Calculated properties

| Compound | System | Functional | Remark | Smallest separation between an H atom of the molecule and an N atom of an inhibitor [Å] | Elevation of the precursor's Ru above the highest non-hydrogen atom of the undisturbed layer [Å] | net charge of the adsorbed molecule by Bader charge analysis [e] |
|---|---|---|---|---|---|---|
| clean (111) surface of rhodium | bis(ethylcyclopentadienyl)ruthenium adsorbed on a full inhibitor layer of aniline (bound by aniline → C6H6N* + ½ H2; 3.0 per nm²), lateral cell area: 0.99 nm² | r²SCAN+rVV10 | crowded by its periodic images; r2SCAN+rVV10's magnetism here may be an artefact | 2.36 | 0.9 | -0.01 |